Calculated properties

CuMn4AlSe8 (F-43m), at 300 K by DFT-r2SCAN -> frequency below which phonons contribute 50% of κ_L 40 1/cm, frequency below which phonons contribute 90% of κ_L 91 1/cm
RbDy2Cl7 (Pnma), at 300 K by r2SCAN+rVV10 -> frequency below which phonons contribute 50% of κ_L 29 1/cm, frequency below which phonons contribute 90% of κ_L 129 1/cm
Zr2Ni2AlSb (I-42d), at 600 K by DFT-r2SCAN -> frequency below which phonons contribute 50% of κ_L 75 1/cm, frequency below which phonons contribute 90% of κ_L 158 1/cm
tetragonal AgCu2SbSe4 (I-42m), 300 K by DFT-r2SCAN -> frequency below which phonons contribute 50% of κ_L 22 1/cm, frequency below which phonons contribute 90% of κ_L 81 1/cm
rhombohedral Zn2Ga2O5 (R3m), 600 K by DFT-r2SCAN -> frequency below which phonons contribute 50% of κ_L 84 1/cm, frequency below which phonons contribute 90% of κ_L 265 1/cm
SiSeS (Cmmm), at 600 K by r2SCAN+rVV10 -> frequency below which phonons contribute 50% of κ_L 92 1/cm, frequency below which phonons contribute 90% of κ_L 370 1/cm
ScGa(BO3)2 (R-3), at 300 K by DFT-r2SCAN -> frequency below which phonons contribute 50% of κ_L 111 1/cm, frequency below which phonons contribute 90% of κ_L 267 1/cm
monoclinic Sr2Co(BO3)2 (C2/m), 600 K by r2SCAN+U -> frequency below which phonons contribute 50% of κ_L 72 1/cm, frequency below which phonons contribute 90% of κ_L 265 1/cm
La2MoO6 (I41/acd), at 300 K by DFT-r2SCAN -> frequency below which phonons contribute 50% of κ_L 65 1/cm, frequency below which phonons contribute 90% of κ_L 390 1/cm
rhombohedral Ca4RhO6 (R-3c), 300 K by DFT-r2SCAN -> frequency below which phonons contribute 50% of κ_L 87 1/cm, frequency below which phonons contribute 90% of κ_L 234 1/cm
rhombohedral graphite (C) (R-3m), at 600 K by r2SCAN+rVV10 (remark: Its ground state's k-mesh showed a gap that its calculated bands lack, so these runs had an insulator's smearing and k-points, and their numbers may be far off) -> frequency below which phonons contribute 50% of κ_L 453 1/cm, frequency below which phonons contribute 90% of κ_L 890 1/cm
tetragonal CeOs4B4 (P4_2/n), 300 K by DFT-r2SCAN -> frequency below which phonons contribute 50% of κ_L 72 1/cm, frequency below which phonons contribute 90% of κ_L 154 1/cm